DFT results

[PBE] tetragonal BiCd2Ba2AsF2 [P4mm], +1% biaxial strain in the (001) plane: strain along the (001) plane normal = -1.170 %
[PBEsol] tetragonal Ruddlesden–Popper Ni3La4O10, -0.8% biaxial strain in the (001) plane: strain along the (001) plane normal = 0.725 %
[r2SCAN] tetragonal PbSiGe2 [P-4m2], +0.5% biaxial strain in the (001) plane: strain along the (001) plane normal = -0.430 %
[LDA] tetragonal TlInSe2 [I4/mcm], +1.5% biaxial strain in the (001) plane: strain along the (001) plane normal = -0.922 %
[PBEsol] tetragonal Sn2Al2FeMn [P-4m2], -3.6% biaxial strain in the (001) plane: strain along the (001) plane normal = 2.186 %
[PBEsol] CoF2 [P42/mnm], -3% biaxial strain in the (001) plane: strain along the (001) plane normal = 2.978 %
[PBE] tetragonal Pt2BaS3 [P4_12_12], -1.6% biaxial strain in the (001) plane: strain along the (001) plane normal = 1.348 %
[PBEsol] tetragonal InTe [I4/mcm], +3% biaxial strain in the (001) plane: strain along the (001) plane normal = -1.523 %
[r2SCAN] VRh2Sn [I4/mmm], +1% biaxial strain in the (001) plane: strain along the (001) plane normal = -1.080 %
[PBEsol] tetragonal InPdAu2 [P4/mmm], -2% biaxial strain in the (001) plane: strain along the (001) plane normal = 3.631 %
[PBEsol] tetragonal SnSi2Ge3 [I-4m2], +1.5% biaxial strain in the (001) plane: strain along the (001) plane normal = -1.232 %
[PBEsol] tetragonal Cs3BrI2 [P4/mmm], +0.5% biaxial strain in the (001) plane: strain along the (001) plane normal = -0.256 %
[PBE] tetragonal Ni2YB2C [I4/mmm], -2% biaxial strain in the (001) plane: strain along the (001) plane normal = 1.945 %
[LDA] CuAu-ordered In0.5Ga0.5Sb, +0.5% biaxial strain in the (001) plane: strain along the (001) plane normal = -0.520 %
[PBEsol] PbFCl-type SrFCl, +2.4% biaxial strain in the (001) plane: strain along the (001) plane normal = -2.537 %
[PBE] tetragonal Al2GaMn2Ge [P4mm], -1.6% biaxial strain in the (001) plane: strain along the (001) plane normal = 0.822 %
[PBEsol] tetragonal Ag3Li2 [I4/mmm], +0.8% biaxial strain in the (001) plane: strain along the (001) plane normal = -0.830 %
[PBEsol] tetragonal InPt5P [P4/mmm], +0.75% biaxial strain in the (001) plane: strain along the (001) plane normal = -0.703 %
[PBE] Si5C4Ge [I-4], -1% biaxial strain in the (001) plane: strain along the (001) plane normal = 0.653 %
[PBE] TiMoCoAu [P4mm], +1.6% biaxial strain in the (001) plane: strain along the (001) plane normal = -1.771 %
[PBEsol] tetragonal Cu2AuTi [P4/mmm], -2% biaxial strain in the (001) plane: strain along the (001) plane normal = 3.057 %
[LDA] LaAlSi [I41md], +1.2% biaxial strain in the (001) plane: strain along the (001) plane normal = -0.759 %
[PBE] tetragonal ordered Sc0.5Al0.5N [P4/mmm], -2% biaxial strain in the (001) plane: strain along the (001) plane normal = 1.486 %
[PBE] tetragonal perovskite RuSrO3 [I4/mcm], +1.2% biaxial strain in the (001) plane: strain along the (001) plane normal = -0.929 %
[PBE] BaAg2Se2 [I4/mmm], -2% biaxial strain in the (001) plane: strain along the (001) plane normal = 1.772 %
[LDA] tetragonal PbSn3Se2Te2 [I4/mmm], -1.5% biaxial strain in the (001) plane: strain along the (001) plane normal = 0.125 %
[PBEsol] tetragonal ZrPbO3 [P4mm], +1.5% biaxial strain in the (001) plane: strain along the (001) plane normal = -1.365 %
[PBE] SnS2 [I-42d], +1.2% biaxial strain in the (001) plane: strain along the (001) plane normal = -1.284 %
[PBEsol] monoclinic AlAuRu3B7 [Pm], +1% biaxial strain in the (001) plane (remark: doubtful): strain along the (001) plane normal = -1.526 %
[PBE] Co3Cu3Cd2N2 [P-4m2], +2.4% biaxial strain in the (001) plane: strain along the (001) plane normal = -2.201 %
[r2SCAN+D3(BJ)] MgSn5O6 [P4mm], +1.6% biaxial strain in the (001) plane: strain along the (001) plane normal = -1.496 %
[PBEsol] tetragonal Al2PtRh [P4/mmm], -0.75% biaxial strain in the (001) plane: strain along the (001) plane normal = 0.632 %